{"compound": "tetragonal In2Ni2BiSb", "space_group": "P-4m2", "method": "DFT-PBEsol", "density of states within about 0.4 eV of the Fermi level [states/eV per atom]": 0.442, "highest zone-centre vibration of the computed cell [cm⁻¹]": 178.2, "energy of mixing from InNiSb and InNiBi in the F-43m structure [meV/atom]": 0.851}
{"compound": "tetragonal SrFe2PAs", "space_group": "I4mm", "method": "DFT-HSE06", "density of states within about 0.4 eV of the Fermi level [states/eV per atom]": 0.301}
{"compound": "tetragonal Hf6MoWCo4", "space_group": "I4/mmm", "system": "constrained to the Al6MoWCo4 lattice", "method": "DFT-HSE06", "density of states within about 0.4 eV of the Fermi level [states/eV per atom]": 0.635}
{"compound": "NbWS4", "space_group": "P2/m", "method": "GFN1-xTB (tight binding)", "density of states within about 0.4 eV of the Fermi level [states/eV per atom]": 0.636, "highest zone-centre vibration of the computed cell [cm⁻¹]": 398.0}